HSE06 on r²SCAN+rVV10 geometries predicts that planar-constrained hexagonal h-GaN with 16.7% of the cations replaced by Zn and 16.7% by Hf (in-plane cell vectors of the wurtzite phase's (0001) plane scaled by +2% biaxial strain, one special quasi-random Ga32Zn8Hf8N48 cell) (remark: not checked against measurements) has a ΔE_v (E_v minus that of the wurtzite film, anion-referenced) of 0.30 eV and a conduction band minimum relative to that of the wurtzite film, aligned at the anions of 0.27 eV.